First-principles data

r²SCAN gives the (100) face of intermetallic ScTiIr (Pnma, orthorhombic) (slab thickness = 9.7 Å) a γ_surf of 1.91 J/m2.
GGA-PBEsol gives a neutral vacant Co site in intermetallic RuCo2PtAl4 (R-3m, rhombohedral) (32 atoms/cell) an average DOS within approximately ±0.4 eV of the Fermi level of 0.398 states/eV per atom.
HSE predicts that Mg2Si2P3As (C2, monoclinic) (remark: doubtful: it includes the strain energy of another functional's geometry) has a formation enthalpy of -0.47 eV atom⁻¹.
HSE predicts that Mo replacing vanadium in L12 VPd3 (x_Mo = 25%) (remark: doubtful: the average over energy may be far from the value at the Fermi level itself, and can even change the other way) has an average DOS within approximately ±0.4 eV of the Fermi level of 0.374 states/eV per atom and a degree of spin polarisation around EF of 29.47 %.
vdW-DF3-opt2 gives intermetallic MgLa2Zn3 (P4/mmm, tetragonal) an atomic volume of 22.9 Å³/atom.
HSE gives the (100) face of cesium sodium telluride CsNaTe (P4/nmm, tetragonal) (slab thickness = 7.9 Å) an E_vac − E_VBM of 4.23 eV.
DFT-LDA gives Mg replacing Zn (site 3 of 3) in Zn2SiO4-V (Imma, orthorhombic) (1 out of 8) (remark: doubtful: it includes the strain energy of another functional's geometry) a substitution energy of -3.20 eV.
HSE12s gives a thin (001)-oriented layer of intermetallic Ti2Co (film thickness ~10 Å, {100}-oriented with respect to the parent cubic axes) a calculated E_gap of 0.00 eV.